Calculated properties

| Formula | Symmetry | System | Method | Remark | Theoretical VBM–CBM gap [eV] | measured |
|---|---|---|---|---|---|---|
| SnGe$_{12}$Pb$_{3}$ | Pm, monoclinic | - | vdW-DF-cx | - | 0.00 | - |
| NiWSe$_{4}$ | P2/c, monoclinic | - | PBEsol+U | - | 0.00 | - |
| Cs2NaSbF6 | Fm-3m | - | PBEsol+D3(BJ) | - | 4.19 | - |
| Ti$_{2}$Nb$_{3}$Ru$_{5}$ | P4/mmm, tetragonal | at 5 GPa | HSE06 | - | 0.00 | - |
| PbSnS$_{3}$ | P4/mbm, tetragonal | - | vdW-DF3-opt2 | doubtful: the gap is so narrow that the bands may be crossed or inverted | 0.02 | PbSnS3 (orthorhombic, Pnma): band gap = 1.05 eV |
| Ca$_{2}$Pt$_{2}$In | C2/c, monoclinic | +1% biaxial strain in the (100) plane | HSE06 | - | 0.00 | - |
| BaCuCrF$_{6}$ | C2, monoclinic | - | HSE06 | - | 2.79 | - |
| CdGa$_{4}$Sb$_{4}$Se | R3m, rhombohedral | -1.6% biaxial strain in the (0001) plane | PBEsol | - | 0.00 | - |
| silver hydrogen difluoride | P6$_{3}$/mmc, hexagonal | - | MS1 | - | 1.89 | - |
| Ni$_{7}$AgCuSn$_{3}$ | Imm2, orthorhombic | - | PBEsol | - | 0.00 | - |
| Mg2SnO4 | C2/m | +1.5% uniaxial strain along [100], other dimensions held | LDA | - | 2.22 | - |
| AuInGeS4 | I-4 | on the lattice of AgInGeS4 | B1WC | - | 1.93 | - |
| Bi2Si3O9 | P63/m | at 8 GPa | HLE17 | - | 4.36 | - |
| C$_{28}$H$_{16}$N$_{2}$ | C2/c, monoclinic | +2.4% shear strain between [010] and [001] | rVV10 | doubtful: the cell isn't fully relaxed | 1.45 | - |
| Al$_{8}$N$_{2}$P$_{4}$SbAs | Fmm2, orthorhombic | - | HSE06 | - | 0.83 | - |
| BaHgSi | P6$_{3}$/mmc, hexagonal | - | HSE12 | - | 0.00 | - |
| α-perfluoromethane | C2/c, monoclinic | at 1 GPa | DSH | - | 17.56 | - |
| GaAl$_{2}$Sb$_{3}$ | P3m1, trigonal | - | GLLB-SC | - | 0.99 | - |
| Ni$_{2}$AgPb | I4/mmm, tetragonal | - | MVS | - | 0.00 | - |
| HfSn$_{3}$Se$_{8}$ | P$\bar{3}$m1, trigonal | - | LDA | doubtful: the gap is so narrow that the bands may be crossed or inverted | 0.09 | - |
| Cd$_{4}$Ga$_{6}$O$_{12}$S | I$\bar{4}$3m, cubic | - | HSE06 | - | 3.53 | - |
| MoRuIrO6 | P3m1 | -2.4% biaxial strain in the (0001) plane | LDA | - | 0.00 | - |
| Ca$_{2}$H$_{3}$Br | P$\bar{3}$m1, trigonal | +0.8% uniaxial strain along [0001] | PBEsol | - | 1.34 | - |
| ZnInGaSe$_{3}$Te | P1, triclinic | P1 order with 100% unlike pairs | evGW@r²SCAN | - | 2.34 | - |